DFT results

r²SCAN+U+rVV10 predicts that F₁₂GeV₂ (space group P2₁) (remark: the magnetic order is undecided) has a magnetization M of 0.13 Bohr magnetons per atom.